HfC (hafnium carbide) (space group Fm-3m), vacancy-mediated germanium diffusion, on C's site, paired with a vacancy of C
functional: PBEsol on r²SCAN geometries
remark: not checked against measurements; activation energies built on it missed their lab check
Em (3D): 3.46 eV
E_saddle,max (solute hops) − E_min (solute–vacancy pair): 3.42 eV

in-plane diffusion of the N interstitial within the (011) twin boundary in C54 TiSi2, with a the shortest axis and c the longest
functional: r2SCAN
remark: not checked against measurements
migration activation energy Ea,m parallel to [100]: 1.08 eV
migration activation energy Ea,m parallel to [01-1]: 0.97 eV
lowest-direction migration energy relative to bulk: 0.04 eV
migration barrier in the easiest direction minus the bulk's, plus the segregation energy: -0.27 eV

Ta2AlC (tantalum aluminum carbide) (space group P6_3/mmc), Be_i migration
functional: RPBE on r²SCAN geometries
remark: not checked against measurements
barrier to migration parallel to the (001) plane: 1.06 eV
upper bound on the migration barrier for three-dimensional diffusion: 4.76 eV
solution energy at the highest saddle point, relative to bulk Be: 1.95 eV

Ni2Si (nickel silicide) (space group Pnma), vacancy-mediated ruthenium diffusion, on Ni's site, paired with a vacancy of Ni, axes b < a < c
functional: PBEsol on r²SCAN geometries
remark: not checked against measurements; activation energies built on it missed their lab check
energy barrier for migration parallel to [010]: 1.51 eV
upper bound on the migration barrier within the (100) plane: 2.24 eV
upper bound on the migration barrier for three-dimensional diffusion: 2.73 eV
E_saddle,max (solute hops) − E_min (solute–vacancy pair): 1.51 eV

Mo3Si (molybdenum silicide) (space group Pm-3n), Ni_i migration
functional: RPBE on r²SCAN geometries
remark: not checked against measurements
Em (3D): 0.49 eV
solution energy at the highest saddle point, relative to bulk Ni: 4.94 eV

RuSi (space group Pm-3m), Ca migration by the vacancy mechanism, on Si's site, paired with a vacancy of Si
functional: PBEsol on r²SCAN geometries
remark: not checked against measurements; activation energies built on it missed their lab check
Em (3D): 2.38 eV
E_saddle,max (solute hops) − E_min (solute–vacancy pair): 2.38 eV

NbB2 (niobium boride) (space group P6/mmm), Fe_i migration
functional: PBEsol on r²SCAN geometries
remark: not checked against measurements
barrier to migration parallel to the (001) plane: 1.90 eV
Em (3D): 2.47 eV
solution energy at the highest saddle point, relative to bulk Fe: 6.86 eV
E_int − E_min, with E_int for the true interstitial and E_min for the lowest-energy form, on a host site: 1.83 eV
diffusion barrier between interstitial sites, excluding paths that rest on a host atom's site: 0.08 eV

TaN (tantalum nitride) (space group P-6m2), vacancy-mediated cadmium diffusion, on Ta's site, paired with a vacancy of Ta
functional: RPBE on r²SCAN geometries
remark: not checked against measurements; activation energies built on it missed their lab check
barrier to migration parallel to the (001) plane: 3.62 eV
upper bound on the migration barrier for three-dimensional diffusion: 4.08 eV
E_saddle,max (solute hops) − E_min (solute–vacancy pair): 1.47 eV

Ru2Al3 (space group I4/mmm), Cr migration by the vacancy mechanism, on Al's site, paired with a vacancy of Al
functional: optB86b-vdW on r²SCAN geometries
remark: not checked against measurements; an upper bound; activation energies built on it missed their lab check
barrier to migration parallel to the (001) plane: 0.83 eV
upper bound on the migration barrier for three-dimensional diffusion: 3.62 eV
E_saddle,max (solute hops) − E_min (solute–vacancy pair): 0.83 eV

diffusion of the pair of substitutional Mn and a vacancy on Si sites in bulk tetragonal MoSi2
functional: r2SCAN
remark: this method missed its lab check
barrier to migration: 0.77 eV

diffusion of the pair of substitutional Sb and a vacancy on Si sites along the Σ5 (310)[001] symmetric tilt grain boundary in fluorite NiSi2
functional: RPBE
remark: not checked against measurements; a lower path may exist
migration activation energy Ea,m parallel to [001]: 1.61 eV
migration activation energy Ea,m parallel to [1-30]: 1.82 eV
lowest-direction migration energy relative to bulk: 0.25 eV
migration barrier in the easiest direction minus the bulk's, plus the segregation energy: -0.47 eV

diffusion of the interstitial F along the coincidence interface of Si-terminated CoSi2(111) with β-Si3N4(0001), matched at 4:1 surface cells, rotated by 0°, Si3N4 strained by -1.2% and -1.2%
functional: PBEsol
remark: the same calculation in r2SCAN missed its lab check; an idealized interface; depends on the coverage, as the cell is narrow
migration activation energy Ea,m parallel to [-101]: 1.28 eV
migration activation energy Ea,m parallel to [1-21]: 1.28 eV